DFT results

According to DFT-PBEsol, the (010) monoclinic TiGeSi surface in C2/c, monoclinic (8.4 Å thick film) has a surface energy of 1.70 J/m². According to DFT (LDA), the (100) monoclinic GeSiN$_{2}$O surface in P2$_{1}$, monoclinic (19.2 Å thick film) (remark: doubtful: it includes the strain energy of another functional's geometry) has a surface energy of 1.84 J/m². At the DFT-PBE level, the (10-11) surface of rhombohedral Sb in R-3m (10.8 Å film) shows a surface energy of 0.28 J/m². At the DFT-PBE level, the (110) surface of LiNi2Sn in Fm-3m (4.2 Å film) shows a surface energy of 0.86 J/m². At the PET-OMat-S (machine-learned potential) level, the (010) surface of AuAl in P21/m (3.5 Å film) shows a surface energy of 0.84 J/m². At the WC level, the (111) cubic Pt$_{3}$Hg surface in Pm$\bar{3}$m, cubic (4.6 Å thick film) (remark: doubtful: it includes the strain energy of another functional's geometry) shows a surface energy of 1.39 J/m². According to DFT-PBE, the (11$\bar{2}$0) trigonal W$_{2}$Ag surface in P$\bar{3}$m1, trigonal (6.9 Å thick film) has a surface energy of 2.19 J/m². According to DFT-r2SCAN, the (010) orthorhombic In$_{5}$NP$_{3}$As surface in Imm2, orthorhombic (4.1 Å thick film) has a surface energy of 0.56 J/m². At the WC level, the (11$\bar{2}$0) monoclinic In$_{3}$Ga$_{2}$As$_{5}$ surface in Cm, monoclinic (8.4 Å thick film) (remark: doubtful: it includes the strain energy of another functional's geometry) shows a surface energy of 0.54 J/m². According to r2SCAN+D3(BJ)-ATM, the (010) fergusonite yttrium niobate surface in C2/c, monoclinic (5.5 Å thick film) has a surface energy of 1.43 J/m². According to vdW-DF-cx, the (010) orthorhombic Ga$_{2}$AlAs$_{3}$ surface in Imm2, orthorhombic (18.3 Å thick film) (remark: doubtful: it includes the strain energy of another functional's geometry) has a surface energy of 0.76 J/m². At the MACE-MPA-0 (machine-learned potential) level, the (11$\bar{2}$0) ferroelectric lithium tantalate surface in R3c, rhombohedral (7.7 Å thick film) shows a surface energy of 1.22 J/m². According to PET-OMat-S (machine-learned potential), the (11$\bar{2}$0) hexagonal NiHI surface in P6$_{3}$/mmc, hexagonal (6.6 Å thick film) has a surface energy of 0.20 J/m². At the DFT-r2SCAN level, the (010) surface of K2PdO2 in Immm (5.3 Å film) (remark: doubtful: it includes the strain energy of another functional's geometry) shows a surface energy of 0.57 J/m². According to r2SCAN+D3(BJ), the (010) monoclinic CdSbS$_{2}$Br surface in C2/m, monoclinic (7.8 Å thick film) (remark: doubtful: it includes the strain energy of another functional's geometry) has a surface energy of 0.40 J/m². According to revPBE, the (100) orthorhombic RhIrO$_{4}$ surface in Cmmm, orthorhombic (12.8 Å thick film) (remark: doubtful: it includes the strain energy of another functional's geometry) has a surface energy of 1.35 J/m². According to DFT-PBEsol, the (010) monoclinic AuGaO$_{3}$ surface in Cc, monoclinic (6.3 Å thick film) has a surface energy of 0.63 J/m². According to PET-OMat-S (machine-learned potential), the (110) orthorhombic Ti$_{2}$GaAl surface in Pmmm, orthorhombic (9.2 Å thick film) has a surface energy of 1.52 J/m². At the PET-OMAD-S (machine-learned potential) level, the (001) orthorhombic NbPdSi surface in Pnma, orthorhombic (3.7 Å thick film) shows a surface energy of 2.24 J/m². According to PET-OMAD-S (machine-learned potential), the (010) surface of CuSe2 in Pnnm (9.2 Å film) has a surface energy of 0.22 J/m². According to DFT-PBE, the (10$\bar{1}$0) indium(III) nitride surface (6.2 Å thick film) has a surface energy of 1.12 J/m². According to DFT-PBEsol, the (100) orthorhombic ZrTiSn$_{2}$ surface in Pmn2$_{1}$, orthorhombic (8.5 Å thick film) has a surface energy of 1.31 J/m². According to EAM (force field), the (001) orthorhombic TiAl$_{4}$ surface in Immm, orthorhombic (7.0 Å thick film) has a surface energy of 0.96 J/m². At the DFT-PBEsol level, the (10-10) surface of Sn2CGe in P63mc (6.8 Å film) shows a surface energy of 0.65 J/m².